First-principles data

C8H8CaO8 (space group P-1, #2); r²SCAN+rVV10; hole mass (at 10° from a): 38 m_e
Cs2PbF4 (space group I4/mmm); r²SCAN; hole mass (in the ab plane): 0.42 m_e
Ca3 H2 Pb1 (space group Cmcm, #63); r²SCAN; hole mass (along a): 0.19 m_e; hole mass (along b): 1.8 m_e; hole mass (along c): 2.1 m_e
CH5ClN6 (space group P21/c); r²SCAN+rVV10; hole mass (at 4° from c): 4.4 m_e; hole mass (along b): 6.3 m_e; hole mass (at 4° from the normal to the bc plane): 11 m_e
C20H32O2Si4 (space group P-1, #2); r²SCAN+rVV10; hole mass (at 14° from b): 4.4 m_e; hole mass (at 14° from the normal to the bc plane): 5.7 m_e
Ag1 Br1 Cl2 Pb1 (space group P2_1/m, #11); r²SCAN+rVV10; hole mass (along b): 2.0 m_e; hole mass (normal to the bc plane): 3.0 m_e; hole mass (along c): 7.1 m_e
sodium monouranate (Na2UO4) (space group Pccn, #56); r²SCAN; hole mass (along b): 4.0 m_e; hole mass (along a): 4.1 m_e; hole mass (along c): 6.7 m_e
F1 Mn6 O11 (space group P1, #1); r²SCAN+U; hole mass (at 6° from [110]): 0.71 m_e; hole mass (at 4° from [1−10]): 7.8 m_e
Cr3 Mg1 O24 S6 (space group P1, #1); r²SCAN+U; hole mass (at 5° from [101]): 4.2 m_e; hole mass (at 20° from the normal to the ac plane): 7.7 m_e; hole mass (at 20° from [10−1]): 17 m_e
Mg11 Mn2 O13 (space group Immm, #71); r²SCAN+U; hole mass (along b): 1.1 m_e; hole mass (along a): 4.9 m_e
Br1 Cl3 Cr1 Rb2 (space group Aea2, #41); r²SCAN+U+rVV10; hole mass (along a): 1.0 m_e; hole mass (along b): 1.0 m_e; hole mass (along c): 15 m_e
Au1 Ir1 S2 (space group P2/c, #13); r²SCAN; hole mass (at 21° from c): 0.15 m_e; hole mass (at 16° from [101]): 0.93 m_e; hole mass (along b): 1.1 m_e